crystal & case & functional & remark & result \\
\hline
near-interface O vacancy at SiO$_{2}$ on fully relaxed Si$_{0.25}$Ge$_{0.75}$(001) & 0.1 Å into the Si0.25Ge0.75 from interface 1, total charge 0, reaction: Si-Si + HF → Si-F + H-Si & r2SCAN + harmonic transition-state theory & one path at one site in one model; an end point may not be fully relaxed; the path dips below its start; only H's modes are counted; no tunnelling; not checked against measurements & forward H/D kinetic isotope effect at 125 °C 4.0; forward H/D kinetic isotope effect at 400 °C 2.5 \\
an O vacancy near the interface of amorphous Al2O3 on amorphous SiO2 & 0.5 Å into the amorphous Al2O3 from interface 2, total charge +1, reaction: H in the O vacancy → the vacancy + H on a nearby anion & r2SCAN + harmonic transition-state theory & one path at one site in one model; only H's modes are counted; no tunnelling; not checked against measurements & forward H/D kinetic isotope effect at 125 °C 1.7; forward H/D kinetic isotope effect at 400 °C 1.5; H/D KIE for the reverse step at 125 °C 4.0; H/D KIE for the reverse step at 400 °C 2.5 \\
SiO2 on Si0.75Ge0.25(001) strained to Si & Si dangling bond (backed by two Si and one Ge, a model of the Pb1 centre) near the interface, 1.0 Å into the Si0.75Ge0.25 from interface 1, total charge -1, reaction: Si-H → H in one of that atom's back bonds & r2SCAN + harmonic transition-state theory & one path at one site in one model; a carrier stays in the bands, so the reacting atoms have another charge; only H's modes are counted, with one too many at the saddle; no tunnelling; the same calculation in HSE06 missed its lab check & forward H/D kinetic isotope effect at 125 °C 1.2; forward H/D kinetic isotope effect at 400 °C 1.1 \\